{"formula": "Ba2AgF8", "sg": "Immm", "xc": "r²SCAN + SOC", "anisotropy constant K [MJ/m³]": 0.020, "MCA energy [meV per magnetic atom]": 0.011}
{"formula": "monoclinic Tl3Tb2HoTe6", "sg": "C2/m, monoclinic", "xc": "r²SCAN+rVV10", "remark": "4f levels left out", "distance to the convex hull [meV/atom]": 0.0, "crystallographic density Dx [g/cc]": 7.58, "ΔHf (incl. SOC) [eV/atom]": -1.200}